First-principles data

With PBEsol, we obtain for CsRbAuCl in F4̄3m a stiffness matrix element C44 of 6.52 GPa, an isotropic Poisson ratio (VRH) of 0.282, a polycrystalline longitudinal elastic wave velocity v_l of 2.223 km/s, a speed of sound (shear waves, polycrystal) of 1.224 km/s and a Debye temperature from elastic wave velocities of 125.8 K.